First-principles data

At the RPBE//rev-vdW-DF2 level, AlH2I* dissociation to AlH2* + I* at the (110) surface of molybdenum shows an Ea,app (from the gas-phase reactant) of -2.79 eV.
According to RPBE//rev-vdW-DF2, the reaction Ru(C2H5)Cp(CO)2* → Ru(C2H4)Cp(CO)2* + H* on Ru(0001) precovered with 5.0 C2H5 per nm² (surface cell area 1.59 nm²) (remark: the layer rearranges into a higher form than its reference, and a lower one may exist; the search may have missed a lower arrangement of the layer) has an Ea,app (from the gas-phase reactant) of 4.06 eV.